Simulation summary

delafossite copper aluminum dioxide in No. 166 was studied in r²SCAN + spin-orbit coupling, where its valence spin splitting equals 0.00 meV, its valence spin splitting coefficient α equals 0.00 eV Å, its conduction spin splitting equals 0.00 meV and its conduction spin splitting coefficient α equals 0.00 eV Å.
Within r²SCAN + spin-orbit coupling, Li$_2$S$_2$SeSi in No. 36 is found to have a valence spin splitting of 1 meV and a conduction spin splitting of 21 meV.
As$_2$Ba$_3$S$_8$ in No. 166 was studied in r²SCAN + spin-orbit coupling, where its valence spin splitting equals 0.00 meV, its valence spin splitting coefficient α equals 0.00 eV Å, its conduction spin splitting equals 0.00 meV and its conduction spin splitting coefficient α equals 0.00 eV Å.
the potassium calcium iridium hydride KCaIrH$_6$ in No. 216 was studied in r²SCAN + spin-orbit coupling, where its valence spin splitting equals 56 meV, its conduction spin splitting equals 0.00 meV and its conduction spin splitting coefficient α equals 0.11 eV Å.
Within r²SCAN + spin-orbit coupling, the bismuth copper cobalt oxide BiCu$_3$Co$_4$O$_{12}$ in No. 204 is found to have a valence spin splitting of 0.00 meV, a valence spin splitting coefficient α of 0.00 eV Å, a conduction spin splitting of 0.00 meV and a conduction spin splitting coefficient α of 0.00 eV Å.
Li2AlB5O10 in P21/c was studied in r²SCAN + spin-orbit coupling, where its valence spin splitting equals 0.00 meV, its valence spin splitting coefficient α equals 0.00 eV Å, its conduction spin splitting equals 0.00 meV and its conduction spin splitting coefficient α equals 0.00 eV Å.
palladium(IV) fluoride in No. 43 was studied in r²SCAN + spin-orbit coupling, where its valence spin splitting equals 2 meV and its conduction spin splitting equals 8 meV.
the bismuth titanium tungsten oxide Bi$_6$Ti$_3$WO$_{18}$ in No. 1 was studied in r²SCAN + spin-orbit coupling, where its valence spin splitting equals 11 meV, its conduction spin splitting equals 42 meV and its conduction spin splitting coefficient α equals 0.34 eV Å.
the gallium titanium oxide Ga$_2$TiO$_5$ in No. 15 was studied in r²SCAN + spin-orbit coupling, where its valence spin splitting equals 0.00 meV, its valence spin splitting coefficient α equals 0.00 eV Å, its conduction spin splitting equals 0.00 meV and its conduction spin splitting coefficient α equals 0.00 eV Å.
BaTeSe3 in P21/m was studied in r²SCAN + spin-orbit coupling, where its valence spin splitting equals 0.00 meV, its valence spin splitting coefficient α equals 0.00 eV Å, its conduction spin splitting equals 0.00 meV and its conduction spin splitting coefficient α equals 0.00 eV Å.
Within r²SCAN + spin-orbit coupling, TlKGeS3 in C2/m, #12 is found to have a valence spin splitting of 0.00 meV, a valence spin splitting coefficient α of 0.00 eV Å, a conduction spin splitting of 0.00 meV and a conduction spin splitting coefficient α of 0.00 eV Å.
Within r²SCAN + spin-orbit coupling, BBN in No. 36 is found to have a valence spin splitting of 0.00 meV, a conduction spin splitting of 0.00 meV and a conduction spin splitting coefficient α of 0.14 eV Å.